DFT results

ordered In0.25Ga0.75Se, Al-for-Ga substitution (site 3 of 3) in a sheet, 1 in 12; r²SCAN+rVV10 (remark: doubtful); valence band maximum below the vacuum level: 6.16 eV
ordered Sn0.0625Ge0.875Si0.0625 (space group R3m), neutral missing Ge atom (site 9 of 14), 48-atom cell; HSE06 hybrid DFT (remark: doubtful); total magnetization of the cell: 0.000 μ_B
PdMoHf2 (space group P4/mmm), W-for-Mo substitution, 1 in 8; r2SCAN meta-GGA; substitution energy E_sub: 0.42 eV
SnRu5Hf4 (space group P4/mmm); HSE06 hybrid DFT; average DOS within approximately ±0.2 eV of the Fermi level: 0.120 states/eV per atom
ordered Ta0.6Nb0.4 (space group I4/mmm), Mo-for-Ta substitution (next to 4 Nb and 4 Ta), 1 in 15; r²SCAN+D3(BJ)-ATM; average DOS within approximately ±0.4 eV of the Fermi level: 1.259 states/eV per atom
ordered AlP0.2Sb0.4As0.4 (space group P1); r2SCAN meta-GGA; cell parameter a: 4.122 Å; unit-cell edge length b: 5.834 Å; c: 10.91 Å
K3H2F (space group I4/mmm), neutral missing K atom (next to 4 F and 2 H), 30-atom cell, from the pure elements; AM05 (remark: doubtful: it includes the strain energy of another functional's geometry); defect formation energy: 3.14 eV
ZrCuNaTe3 (space group Pnma), (100) face, 7.4 Å film; HSE06 hybrid DFT; valence band maximum below the vacuum level: 3.92 eV